DFT results

Compound & Symmetry & Functional & Result \\
\hline
Mn$_{5}$FeGe$_{3}$ & No. 193 & DFT-r2SCAN & average DOS within approximately ±0.4 eV of the Fermi level 0.546 states/eV per atom; spin polarisation of the electronic states near the Fermi level -35.96 %; maximum spin magnetic moment on a single atom 3.539 μ_B \\
K$_{2}$Na$_{2}$Ag$_{2}$SbBi & No. 6 & DFT-r2SCAN & Na$_{4}$Ag$_{2}$SbBi–K$_{4}$Ag$_{2}$SbBi mixing energy (Amm2 endmembers as reference) 27.60 meV/atom \\